Simulation summary

ScZr3C4 [Pm-3m] was studied in r2SCAN meta-GGA, where its shear modulus equals 146 GPa and its Young's modulus equals 358 GPa.
Within r2SCAN meta-GGA, rhombohedral Hf$_{2}$TiAu$_{2}$C$_{2}$ [#166] is found to have a shear modulus of 89 GPa and a Young's modulus of 227 GPa.